Simulation summary

1. cubic Li2AgAl (F-43m), (110) facet, 6.6 Å thick: PBE density of states N(E) averaged over approximately E_F ± 0.2 eV 0.417 states/eV per atom
2. tetragonal NiAgCu2 (I-4m2), (100) facet, 7.4 Å thick: LDA density of states N(E) averaged over approximately E_F ± 0.2 eV 0.625 states/eV per atom
3. triclinic PdBiSb (P-1), (100) facet, 8.0 Å thick: LDA density of states N(E) averaged over approximately E_F ± 0.2 eV 0.512 states/eV per atom
4. monoclinic HfTaSe4 (P2/m): vdW-DF-cx density of states N(E) averaged over approximately E_F ± 0.2 eV 0.372 states/eV per atom